Computed values

Crystal	Case	Method	Remark	Bond dissociation energy at 0 K [eV]
dissociation of TaHF3 into TaF3 and H in the gas phase	-	CCSD(T)//ωB97X-D3(BJ)	not checked against measurements	2.51
the gas-phase dissociation i-Si4H10 → Si(SiH3)3 + H	-	r2SCAN-D4//ωB97X-D3(BJ)	not checked against measurements	3.39
gas-phase dissociation OPh → Ph + O	parent molecule: phenoxyl radical	r2SCAN-D4//ωB97X-D3(BJ)	not checked against measurements	5.47
the gas-phase dissociation IrHF2 → IrHF + F	-	r2SCAN-D4//ωB97X-D3(BJ)	not checked against measurements; a ground state's spin is unsure	5.06
the gas-phase dissociation TiCl2(NEtMe) → TiCl(NEtMe) + Cl	-	ωB97M-V//ωB97X-D3(BJ)	not checked against measurements	4.81
dissociation of RhClBr into RhCl and Br in the gas phase	-	B2GP-PLYP-D3(BJ)//ωB97X-D3(BJ)	not checked against measurements	2.49
gas-phase dissociation Ta(O)H(OiPr)2 → Ta(O)H(OiPr) + OiPr	-	PBE0-D3(BJ)//ωB97X-D3(BJ)	not checked against measurements	5.28
reaction SiF3(OSiH3)(g) → SiF3(g) + SiH3O(g)	-	ωB97M-V//ωB97X-D3(BJ)	not checked against measurements	6.19
dissociation of V(O)H2 into VH2 and O in the gas phase	-	r2SCAN-D4//ωB97X-D3(BJ)	not checked against measurements	6.64
gas-phase dissociation CH2Ph → C7H6 (SMILES [CH]c1ccccc1) + H	parent molecule: benzyl radical	ωB97M-V//ωB97X-D3(BJ)	not checked against measurements; a ground state's spin is unsure	4.72
dissociation of PO2Cl into POCl and O in the gas phase	-	PBE0-D3(BJ)//ωB97X-D3(BJ)	not checked against measurements	4.83
the gas-phase dissociation IrCp(CO)(OH2) → IrCp(OH2) + CO	-	r2SCAN-D4//ωB97X-D3(BJ)	not checked against measurements; a ground state's spin is unsure	3.14
gas-phase dissociation GaMeEt → GaMe + C2H5	-	CCSD(T)//ωB97X-D3(BJ)	not checked against measurements	1.18
P–OH bond cleavage in gas-phase P(OH)	-	B2GP-PLYP-D3(BJ)//ωB97X-D3(BJ)	not checked against measurements	3.70
dissociation of Al(CF3)Cl2 into Al(CF3)Cl and Cl in the gas phase	-	B2GP-PLYP-D3(BJ)//ωB97X-D3(BJ)	not checked against measurements	4.93
gas-phase dissociation BMe3(NH3) → BMe2(NH3) + CH3	-	PBE0-D3(BJ)//ωB97X-D3(BJ)	not checked against measurements	3.97
dissociation of LaOBr into LaBr and O in the gas phase	-	PBE0-D3(BJ)//ωB97X-D3(BJ)	not checked against measurements; a ground state's spin is unsure	7.51
the gas-phase dissociation TaF3Cl2 → TaF3Cl + Cl	-	B2GP-PLYP-D3(BJ)//ωB97X-D3(BJ)	not checked against measurements	4.22
gas-phase dissociation Ti(tBu)Cl3 → Ti(tBu)Cl2 + Cl	-	ωB97M-V//ωB97X-D3(BJ)	not checked against measurements	4.15
gas-phase dissociation GaH2(NHMe) → GaH(NHMe) + H	-	CCSD(T)//ωB97X-D3(BJ)	not checked against measurements	3.51
gas-phase dissociation EtOH → OEt + H	parent molecule: ethanol	B2GP-PLYP-D3(BJ)//ωB97X-D3(BJ)	not checked against measurements; a structure keeps a stray imaginary mode	4.31
dissociation of ZrCl3Br into ZrCl3 and Br in the gas phase	-	PBE0-D3(BJ)//ωB97X-D3(BJ)	not checked against measurements	4.21
dissociation of SiFCl2I into SiFClI and Cl in the gas phase	-	B2GP-PLYP-D3(BJ)//ωB97X-D3(BJ)	not checked against measurements	4.58
dissociation of LuCl3 into LuCl2 and Cl in the gas phase	-	r2SCAN-D4//ωB97X-D3(BJ)	not checked against measurements	5.23